| Crystal | Space group | Theory | Result |
|---|---|---|---|
| Tl2GeSe3 | P-1, no. 2 | HSE06 | electronic permittivity 8.06; refractive index 2.84; birefringence 0.330; reflectance below the gap 0.230; electronic polarisability 29.2 Å³ per formula unit |
| zirconium molybdate | C2/m, no. 12 | r2SCAN+rVV10 | rms displacement along one axis at 0 K (Zr) 0.038 Å; rms displacement along one axis at 0 K (Mo) 0.037 Å; rms displacement along one axis at 0 K (O) 0.066 Å |